First-principles data

## SnSi5C6 (space group Pm, No. 6)
MACE-MPA-0 (machine-learned potential) results
G_VRH: 131.9 GPa
Hill Young's modulus EH: 321.8 GPa